DFT results

Task: estimate the DFT-r2SCAN result for orthorhombic Li2Cu7Zn3 (space group Fmmm).
Answer: K0 112 GPa